{"formula": "alpha-quartz SiO2", "case": "point defect Pd(Si), μ_tot(q = -1) = 1 μB, μ_tot(q = -2) = 0 μB, q = -2 in a metastable atomic configuration", "xc": "DFT (r2SCAN)", "remark": "a lower electronic state was found; other motions may carry the capture; one vibration describes it poorly; a lower state was found; such barriers missed their lab check, and real ones can be far lower", "ΔE_b for e⁻ capture (Marcus), initial charge state -1 [eV]": 0.14}
{"formula": "the reaction CH2C(O)CHC(CH2)O* → CH2C(O)CHC(CH)O* + H* on Co(0001)", "xc": "optB88-vdW//rev-vdW-DF2", "remark": "not checked against measurements", "reaction energy with each species adsorbed separately [eV]": 0.27}
{"formula": "an isolated pair of neutral Na and Ge atoms", "case": "lowest electronic state found, spin-unrestricted", "xc": "scalar-relativistic Hartree-Fock", "remark": "unlike r2SCAN's", "N_α − N_β at R = 0.25 Å": 3, "N_α − N_β at R = 0.3 Å": 3, "N_α − N_β at R = 0.7 Å": 3, "N_α − N_β at R = 0.8 Å": 3, "N_α − N_β at R = 0.9 Å": 3, "N_α − N_β at R = 1 Å": 3}
{"formula": "Ru", "sg": "P6_3/mmc", "case": "decohesion at a (0001) layer of interstitial nitrogen atoms, Γ_N = 3.95 nm⁻² (1 per 4 primitive 2D cells), cell charge q = 0, cleaved between atomic planes spaced by 2.13 Å", "xc": "DFT (r2SCAN)", "unrelaxed separation energy at an opening displacement of 2.2 Å [J/m²]": 4.415, "rigid separation energy in the large-separation limit [J/m²]": 4.693}
{"formula": "ZnInGaO4", "sg": "R3m", "case": "point defect Ta(In), ordered structure, charge state +2, phonon-carrier scattering neglected, defect concentration 1×10²⁰ cm⁻³, directionally averaged", "xc": "HSE06 (partly with r2SCAN force constants) + T-matrix and Boltzmann transport", "remark": "the same calculation in r2SCAN missed its lab check on dopants that give free carriers; the defect's scattering is probably a little low; the real, disordered material conducts heat much less well", "lattice thermal conductivity (T = 300 K, boundary mean free path Λ_b = 20 nm) [W m-1 K-1]": 5.02, "lattice thermal conductivity (T = 300 K, boundary mean free path Λ_b = 100 nm) [W m-1 K-1]": 8.41, "lattice thermal conductivity (T = 300 K, boundary mean free path Λ_b = 1000 nm) [W m-1 K-1]": 13.9}
{"formula": "bare (110) face of molybdenum", "case": "reaction [C4H7O]* + Hf(NMe2)4 → NMe2* + [C4H7O]Hf(NMe2)3* (Hf(NMe2)4 = tetrakis(dimethylamido)hafnium) at a full inhibitor layer of butanal (bound by butanal → C4H7O* + ½ H2; 5.9 per nm²), less one molecule per cell,, at a gas pressure of 10 Pa, in a 1.54 nm² simulation cell", "xc": "transition-state theory on rev-vdW-DF2//r2SCAN+rVV10", "remark": "not checked against measurements; from a constrained structure, not a true saddle; with estimated vibrations", "log k (base 10, k in s⁻¹) for the surface reaction from the adsorbed state at 250 °C": -30.8}
{"formula": "gas-phase reaction Cu(hfac)(PMe3) → Cu(hfac) + PMe3", "case": "hfac: hexafluoroacetylacetonato", "xc": "ωB97M-V//PBE0-D3(BJ)", "remark": "this method missed its lab check", "bond-breaking enthalpy at 298 K [kJ mol⁻¹]": 185.9, "reaction Gibbs free energy at 298 K and 1 bar [kJ mol⁻¹]": 142, "reaction Gibbs free energy at 500 K and 1 bar [kJ mol⁻¹]": 108, "reaction Gibbs free energy at 700 K and 1 bar [kJ mol⁻¹]": 75}
{"formula": "CHC adsorbed on Cu(111)", "case": "0.9 nm² surface supercell", "xc": "r2SCAN+rVV10//rev-vdW-DF2", "average formation energy per adsorbate at a coverage of 1.1 nm⁻², relative to gas-phase CH4 and H2 [eV]": 3.89, "average formation energy per adsorbate at a coverage of 4.4 nm⁻², relative to gas-phase CH4 and H2 [eV]": 3.97, "average formation energy per adsorbate at a coverage of 5.5 nm⁻², relative to gas-phase CH4 and H2 [eV]": 4.08, "average formation energy per adsorbate at a coverage of 6.7 nm⁻², relative to gas-phase CH4 and H2 [eV]": 4.17, "average formation energy per adsorbate at a coverage of 7.8 nm⁻², relative to gas-phase CH4 and H2 [eV]": 4.24, "average formation energy per adsorbate at a coverage of 8.9 nm⁻², relative to gas-phase CH4 and H2 [eV]": 4.40}
{"formula": "amorphous HfO2 surface with an OH density of 6.7 nm⁻²", "case": "reaction O-H* + Hf(NMe2)4 → O-Hf(NMe2)3* + HNMe2 (Hf(NMe2)4 = tetrakis(dimethylamido)hafnium) at a full inhibitor layer of ethanethiol (bound by EtSH + OH* → C2H5S* + H2O; 3.3 per nm²), 1.19 nm² surface unit cell", "xc": "r2SCAN+rVV10", "remark": "not checked against measurements; one patch of a glass that a learned potential made", "reaction energy before product desorption, relative to the separated reactants [eV]": -0.87, "ΔE, separated reactants → separated products [eV]": -1.12}
{"formula": "amorphous Ga-Zn oxide (Ga:Zn = 2:1)", "case": "O atom (bonded to 2 Ga and 1 Zn; 2.82 Å from the defect) at an O vacancy holding one H (charge +1; as H on metal; the missing O was bonded to 3 Ga; nearest metals Ga at 1.8 Å, Ga at 2.0 Å, Ga at 2.3 Å, Ga at 3.3 Å and Zn at 3.4 Å)", "xc": "DFT (r2SCAN)", "remark": "not checked against measurements; a learned potential made the glass; without the cell's charged background, about 0.2 eV higher per unit of positive charge; with the core hole its sign may differ", "O 1s binding energy shift without final-state effects, relative to the O average in the defect-free film [eV]": -0.44, "initial-state oxygen 1s core-electron binding energy minus that of the same atom without the defect [eV]": 0.08}
{"formula": "NH2/H-terminated Si(100)-(2×1) (one of each per dimer, all NH2 on the same side of the dimer row)", "case": "gain peak (mostly the N-H stretch of weakly hydrogen-bonded NH bonded to Mo and Si) in the infrared difference spectrum (after less before, reacting groups only, field normal to the surface, 20 cm-1 line width) of the step N-H* + MoO2Cl2 → N-MoO2Cl* + HCl, 1.2 nm² supercell", "xc": "r2SCAN+rVV10", "remark": "the product may have lower forms", "harmonic frequency [cm-1]": 3205}
{"formula": "cubic BAs", "sg": "F-43m", "case": "Ga on B's site, neutral", "xc": "r2SCAN + T-matrix", "remark": "not checked against measurements", "ν_res for phonon scattering [THz]": 3.6}
{"formula": "zinc-blende SiGe", "case": "(P(Si) + H(i)) complex, an ordered alloy, charge +1, spin 1/2, about C3v symmetry, nucleus: Ge with 4 Si at 2.39 to 2.40 Å, 3.62 Å from the atom with the most spin, mean of 3 alike", "xc": "r2SCAN on HSE06 geometries", "remark": "this charge is never the stable one", "site spin magnetisation (Voronoi-cell integration) [electrons]": 0.021}
{"formula": "α-TeO2", "sg": "P41212", "case": "B on Te's site", "xc": "DD-RSH-CAM", "remark": "the host's gap may be too wide", "E(+1/-1) - E_VBM [eV]": 1.18, "E_CBM - E(+1/-1) [eV]": 3.75}
{"formula": "gas-phase reaction Rh(Me-amd)(C2H4)2 + NH3 → Rh(NH2)(C2H4)2 + HMe-amd", "case": "Me-amd: N,N'-dimethylacetamidinato", "xc": "PBE0-D3(BJ)", "size of the imaginary frequency along the reaction coordinate at the transition state [cm-1]": 1056, "d_TS(N-H), breaking bond [Å]": 1.289, "d_TS(Rh-N), breaking bond [Å]": 3.199, "forming N-H bond length in the transition state [Å]": 1.266, "forming Rh-N bond length in the transition state [Å]": 2.068}
{"formula": "glassy Al2O3", "case": "reaction Al-O + HCl → Al-Cl + H-O of one molecule with one Al-O bond, breaking one 1.88 Å bond, chosen for its low saddle-point energy, between an attacked Al with 5 O ligands and a leaving O linking 3 Al at 94° and 131° to the bond", "xc": "r2SCAN+rVV10", "remark": "a learned potential made the glass; other bonds change too; the molecule falls apart with no barrier; the attacked bond doesn't fully break", "zero-point energy correction to the reaction energy (relative to the free gas and the empty glass) [eV]": 0.15}